First-principles data

PBEsol + Kubo-Greenwood run on ScAl₃ [Pm3̄m], random vacancies on the Sc sublattice, 5.8 defects per 100 lattice sites, i.e. 23% of the Sc sublattice, static lattice, directionally averaged (remark: not checked against measurements) finished: residual resistivity = 58.8 μΩ cm, residual resistivity per defect concentration = 10 μΩ cm per % of sites
PBEsol + Kubo-Greenwood run on RhSi [Pnma], random vacancies on the Rh sublattice, 6.0 defects per 100 lattice sites, i.e. 12% of the Rh sublattice, static lattice, directionally averaged (remark: not checked against measurements; the true value may be far higher, owing to localization; the host has few or slow carriers, so it may be off severalfold) finished: residual resistivity = 317 μΩ cm, residual resistivity per defect concentration = 53 μΩ cm per % of sites
LDA + Kubo-Greenwood on PBEsol geometries run on AlSc [Pm3̄m], randomly distributed Al_Sc substitutional defects, 6.1 defects per 100 lattice sites, i.e. 12% of the Sc sublattice, static lattice, directionally averaged (remark: not checked against measurements; many defects may have changed form on relaxing; a cell changed shape, which a film might not allow) finished: residual resistivity = 121 μΩ cm, residual resistivity per defect concentration = 20 μΩ cm per % of sites
LDA + Kubo-Greenwood on PBEsol geometries run on amorphous Mo80Al20, melt-quenched, atoms at rest (remark: the same calculation in r2SCAN missed its lab check on glasses; one sample is partly crystalline; not fully relaxed; a learned potential made the glass) finished: residual resistivity = 121 μΩ cm
PBEsol + Kubo-Greenwood run on AlCu [C2/m], atomic site-swapping disorder, long-range order parameter S = 0.90, with 1 fully ordered and 0 fully disordered, static lattice, directionally averaged (remark: not checked against measurements; over 15% unsure, as the sampled cells differ) finished: residual resistivity = 10.9 μΩ cm
LDA + Kubo-Greenwood on PBEsol geometries run on ZrN [Fm3̄m], randomly distributed H_N substitutional defects, 12.0 defects per 100 lattice sites, i.e. 24% of the N sublattice, static lattice, directionally averaged (remark: not checked against measurements) finished: residual resistivity = 149 μΩ cm, residual resistivity per defect concentration = 12 μΩ cm per % of sites
LDA + Kubo-Greenwood on PBEsol geometries run on Ru [P6₃/mmc], boron atoms inserted at random interstitial positions, defect-to-lattice-site ratio 3.1:100, frozen ions, orientationally averaged (remark: not checked against measurements) finished: residual resistivity = 8.0 μΩ cm, residual resistivity per defect concentration = 2.6 μΩ cm per % of sites
LDA + Kubo-Greenwood on PBEsol geometries run on Al5W [P6322], randomly placed W atoms on Al sites, 6.2 per 100 lattice sites, or 8% of the Al sites, atoms at rest, averaged over directions (remark: not checked against measurements) finished: residual resistivity = 239 μΩ cm, residual resistivity per defect concentration = 38 μΩ cm per % of sites
r²SCAN + Kubo-Greenwood on PBEsol geometries run on TaC [Fm3̄m], randomly distributed Al_Ta substitutional defects, 5.8 defects per 100 lattice sites, i.e. 12% of the Ta sublattice, static lattice, directionally averaged (remark: not checked against measurements) finished: residual resistivity = 25.9 μΩ cm, residual resistivity per defect concentration = 4.5 μΩ cm per % of sites
r²SCAN + Kubo-Greenwood on PBEsol geometries run on NbSi₂ [P6₂22], atomic site-swapping disorder, long-range order parameter S = 0.90, with 1 fully ordered and 0 fully disordered, static lattice, directionally averaged (remark: not checked against measurements) finished: residual resistivity = 153 μΩ cm
PBEsol + Kubo-Greenwood run on CoSi₂ [Fm3̄m], randomly distributed Ge_Si substitutional defects, 12.1 defects per 100 lattice sites, i.e. 18% of the Si sublattice, static lattice, directionally averaged (remark: not checked against measurements; the extrapolation to zero broadening is over 20% unsure; may be somewhat high, as the method gives the perfect crystal a resistivity too) finished: residual resistivity = 2.5 μΩ cm, residual resistivity per defect concentration = 0.21 μΩ cm per % of sites
PBEsol + Kubo-Greenwood run on TiSi₂ [Fddd], atomic site-swapping disorder, long-range order parameter S = 0.74, with 1 fully ordered and 0 fully disordered, static lattice, directionally averaged (remark: not checked against measurements) finished: residual resistivity = 154 μΩ cm
r²SCAN + Kubo-Greenwood on PBEsol geometries run on amorphous OsSi, melt-quenched, atoms at rest (remark: this method missed its lab check on glasses; the true value may be far higher, owing to localization; not fully relaxed; a learned potential made the glass) finished: residual resistivity = 388 μΩ cm
r²SCAN + Kubo-Greenwood on PBEsol geometries run on Al3Li [Pm-3m], randomly placed Al vacancies, 5.8 per 100 lattice sites, or 8% of the Al sites, atoms at rest, averaged over directions (remark: not checked against measurements) finished: residual resistivity = 28.1 μΩ cm, residual resistivity per defect concentration = 4.9 μΩ cm per % of sites
LDA + Kubo-Greenwood on PBEsol geometries run on MoSi₂ [I4/mmm], random vacancies on the Si sublattice, 3.2 defects per 100 lattice sites, i.e. 5% of the Si sublattice, static lattice, directionally averaged (remark: not checked against measurements; the host has few or slow carriers, so it may be off severalfold) finished: residual resistivity = 138 μΩ cm, residual resistivity per defect concentration = 43 μΩ cm per % of sites
LDA + Kubo-Greenwood on PBEsol geometries run on VAl₃ [I4/mmm], atomic site-swapping disorder, tetragonal D0_22, chemical long-range order 0.00 (ordered: 1, random: 0), frozen lattice, mean over directions (remark: not checked against measurements; run without spin, though such a defect may be magnetic; a cell changed shape, which a film might not allow) finished: residual resistivity = 136 μΩ cm